Simulation summary

MgHf4InN2 (No. 187) by PET-MAD-S 1.6 (machine-learned potential) → lowest optical phonon at the zone centre (negative if imaginary) 39.53 cm⁻¹
In4NP2As (No. 115) by PET-OMat-S (machine-learned potential) → lowest optical phonon at the zone centre (negative if imaginary) 47.75 cm⁻¹, mean lattice thermal conductivity at 300 K 15.10 W/(m K), lattice thermal conductivity across the c axis at 300 K 16.52 W/(m K), lattice thermal conductivity along the c axis at 300 K 12.26 W/(m K), mean lattice thermal conductivity at 300 K with a single isotope of each element 15.13 W/(m K)
Ti2Mo2C3 (No. 12), under biaxial strain of +1.5% in the (001) plane by DFT (PBEsol) → lowest optical phonon at the zone centre (negative if imaginary) 182.9 cm⁻¹
Sr3Ga3Ge2SbO14 (No. 150), biaxially strained by +3% in the (0001) plane, cell otherwise fixed by DFT (PBEsol) → lowest optical phonon at the zone centre (negative if imaginary) 30.60 cm⁻¹, mean electronic relative permittivity 3.526, long-wavelength refractive index (mean over directions) 1.878, birefringence (extraordinary less ordinary index) 0.012